cubic barium metastannate (Pm$\bar{3}$m)
functional: DFT (r2SCAN)
calculated gap's slope with the logarithm of the volume: -13.02 eV
gap's slope with pressure: 82.1 meV per GPa
calculated least direct gap's slope with the logarithm of the volume: -12.69 eV

MgGeTeO$_6$ (P4$_2$nm)
functional: DFT (r2SCAN)
calculated gap's slope with the logarithm of the volume: -9.88 eV
gap's slope with pressure: 50.5 meV per GPa
calculated least direct gap's slope with the logarithm of the volume: -9.88 eV

α-PbO2-type germanium(IV) oxide
functional: DFT (r2SCAN)
calculated gap's slope with the logarithm of the volume: -14.46 eV
gap's slope with pressure: 55.1 meV per GPa
calculated least direct gap's slope with the logarithm of the volume: -14.46 eV